Simulation summary

formula  space group  theory  formation energy [eV per atom]
monoclinic Pt2GeSi  P21/m  GGA-PBE  -0.57
cubic MnFe3  Pm-3m  PET-OMat-S (machine-learned potential)  0.06
monoclinic Ga2AlPAs2  Cm  vdW-DF-cx  -0.40
tetragonal Ca2ZrTiO6  P4mm  GGA-PBEsol  -3.26